Computed values

Compound & Symmetry & Theory & Result \\
\hline
skutterudite Co2Ge3Te3 & R-3 & r2SCAN meta-GGA & modulus of rigidity 69.1 GPa; Young modulus 166 GPa; negative ratio of transverse to axial strain 0.20; density ρ 7.20 g cm⁻³; modulus of hydrostatic compression 91.8 GPa; universal anisotropic index 0.12 \\
tetragonal Pd$_2$NiAl & #139 & r2SCAN meta-GGA & magnitude of C$_Q$(Ni) 1.55 MHz; highest Ni NQR frequency 0.833 MHz; zz component of the Al electric-field-gradient tensor in its principal axis system -0.43 ×10²¹ V/m²; asymmetry parameter of the electric field gradient at Al 0.17; magnitude of C$_Q$(Al) 1.53 MHz; highest Al NQR frequency 0.456 MHz \\